| compound | case | method | remark | thermochemical threshold energy at 0 K [eV] |
|---|---|---|---|---|
| dissociative electron ionisation of isolated RhO(OH)2 (products: RhO(OH), OH⁺, 2 e⁻) | - | CCSD(T)//ωB97X-D3(BJ) | not checked against measurements; some of this molecule's thresholds have a large triples correction | 16.05 |
| gas-phase dissociative electron attachment e⁻ + SiF3(acac) → SiF2(acac)⁻ + F | acac: acetylacetonato | PBE0-D3(BJ)//ωB97X-D3(BJ) | not checked against measurements | 4.59 |
| gas-phase reaction e + BCl2(OSiH3) → BCl(OSiH3) + Cl⁺ + 2e | - | PBE0-D3(BJ)//ωB97X-D3(BJ) | not checked against measurements | 18.03 |
| reaction SiF3(OCH2CF3)(g) + e⁻ → SiF2(OCH2CF3)(g) + F⁻(g) | - | ωB97M-V//ωB97X-D3(BJ) | not checked against measurements | 3.68 |
| gas-phase dissociative electron attachment e⁻ + IrCp(NH3) → Ir(NH3)⁻ (as loosely held pieces) + Cp | - | B2GP-PLYP-D3(BJ)//ωB97X-D3(BJ) | not checked against measurements | 2.91 |
| the gas-phase dissociative ionization e⁻ + AuBr → Au⁺ + Br + 2 e⁻ | - | r2SCAN-D4//ωB97X-D3(BJ) | not checked against measurements | 12.34 |
| the gas-phase ion-pair formation e⁻ + GeF4(NMe3) → GeF3(NMe3)⁺ + F⁻ + e⁻ | - | B2GP-PLYP-D3(BJ)//ωB97X-D3(BJ) | not checked against measurements | 8.16 |
| gas-phase dissociative electron attachment e⁻ + GaMe3(NHMe2) → GaMe2(NHMe2) + CH3⁻ | - | r2SCAN-D4//ωB97X-D3(BJ) | not checked against measurements | 3.22 |
| electron-impact cracking of SnCl3(NCO) gas to SnCl3⁺ + NCO + 2e⁻ | - | r2SCAN-D4//ωB97X-D3(BJ) | not checked against measurements | 12.07 |
| electron ionization of gaseous MoS with loss of a neutral sulfur atom to leave Mo⁺ + 2e⁻ | - | r2SCAN-D4//ωB97X-D3(BJ) | not checked against measurements | 11.30 |
| dissociative attachment process e + YHCl2 → H + YCl2⁻ in the gas phase | - | ωB97M-V//ωB97X-D3(BJ) | not checked against measurements | 1.49 |
| SnBrI⁺ + I + 2e⁻ channel in electron ionization of gaseous SnBrI2 | - | PBE0-D3(BJ)//ωB97X-D3(BJ) | not checked against measurements | 10.02 |
| F⁻ + MoSF3⁺ ion-pair channel of gas-phase MoSF4 under electron impact | - | PBE0-D3(BJ)//ωB97X-D3(BJ) | not checked against measurements | 9.67 |
| gas-phase dissociative electron attachment e⁻ + (SiMeCl2)2 → CH3SiClSiCl2CH3 + Cl⁻ | parent molecule: 1,1,2,2-tetrachloro-1,2-dimethyldisilane | r2SCAN-D4//ωB97X-D3(BJ) | not checked against measurements | 1.04 |
| F⁻ + PtF5⁺ ion-pair channel of gas-phase PtF6 under electron impact | - | B2GP-PLYP-D3(BJ)//ωB97X-D3(BJ) | not checked against measurements | 11.81 |
| gas-phase dissociative electron attachment e⁻ + Hguan → guan⁻ + H | parent molecule: N,N'-diisopropyl-N'',N''-dimethylguanidine, guan: the neutral radical of the N,N'-diisopropyl-2-dimethylamidoguanidinato ligand | r2SCAN-D4//ωB97X-D3(BJ) | not checked against measurements | 2.01 |
| SnF3(OH2)⁺ + F + 2e⁻ channel in electron ionization of gaseous SnF4(OH2) | - | r2SCAN-D4//ωB97X-D3(BJ) | not checked against measurements | 13.02 |
| Mn(CO)2⁺ + Cl + 2e⁻ channel in electron ionization of gaseous MnCl(CO)2 | - | PBE0-D3(BJ)//ωB97X-D3(BJ) | not checked against measurements | 10.77 |
| the gas-phase dissociative ionization e⁻ + WF5(NHtBu) → WF5 + NHtBu⁺ (rearranged) + 2 e⁻ | - | ωB97M-V//ωB97X-D3(BJ) | not checked against measurements | 8.05 |
| the gas-phase ion-pair formation e⁻ + InMe3(NMe3) → InMe2(NMe3)⁺ + CH3⁻ + e⁻ | - | ωB97M-V//ωB97X-D3(BJ) | not checked against measurements | 7.75 |
| gas-phase dissociative ionization e⁻ + SnMe2F → SnMeF⁺ + CH3 + 2 e⁻ | - | PBE0-D3(BJ)//ωB97X-D3(BJ) | not checked against measurements | 9.91 |
| gas-phase dissociative electron attachment e⁻ + SiMe3(NHSiMe3) → SiMe2(NHSiMe3) + CH3⁻ | - | CCSD(T)//ωB97X-D3(BJ) | not checked against measurements | 3.88 |
| F⁻ + NbF3⁺ ion-pair channel of gas-phase NbF4 under electron impact | - | r2SCAN-D4//ωB97X-D3(BJ) | not checked against measurements | 10.73 |
| gas-phase dissociative electron attachment e⁻ + RuCpMe(CO)2 → RuMe(CO)2⁻ + Cp | - | r2SCAN-D4//ωB97X-D3(BJ) | not checked against measurements | 2.08 |
| the gas-phase dissociative electron attachment e⁻ + C2H5I → C2H5 + I⁻ | parent molecule: iodoethane | B2GP-PLYP-D3(BJ)//ωB97X-D3(BJ) | not checked against measurements | -0.63 |
| gas-phase dissociative electron attachment e⁻ + GeMe(OMe)2 → Ge(OMe)2⁻ + CH3 | - | r2SCAN-D4//ωB97X-D3(BJ) | not checked against measurements | 0.61 |
| Hf(NH2)⁺ + Cl + 2e⁻ channel in electron ionization of gaseous HfCl(NH2) | - | B2GP-PLYP-D3(BJ)//ωB97X-D3(BJ) | not checked against measurements; the spin-orbit correction may lower a closed shell slightly too much | 11.52 |
| the gas-phase dissociative ionization e⁻ + RuF(CO)2 → RuF(CO)⁺ + CO + 2 e⁻ | - | r2SCAN-D4//ωB97X-D3(BJ) | not checked against measurements; a ground state's spin is unsure | 11.43 |
| gas-phase dissociative ionization e⁻ + CH2=CMeCOOMe → CH3C(CH2)CO2⁺ (as loosely held pieces) + CH3 + 2 e⁻ | parent molecule: methyl methacrylate | CCSD(T)//ωB97X-D3(BJ) | - | 12.98 |
| gas-phase dissociative electron attachment e⁻ + Si(OEt)3 → Si(OEt)2⁻ + OEt | - | ωB97M-V//ωB97X-D3(BJ) | not checked against measurements; a structure keeps a stray imaginary mode | 2.91 |
| gas-phase dissociative ionization e⁻ + SnMe3(OMe) → SnMe3 + OCH3⁺ (rearranged) + 2 e⁻ | - | r2SCAN-D4//ωB97X-D3(BJ) | not checked against measurements | 10.70 |
| the gas-phase dissociative ionization e⁻ + WSCl → WS⁺ + Cl + 2 e⁻ | - | ωB97M-V//ωB97X-D3(BJ) | not checked against measurements | 12.28 |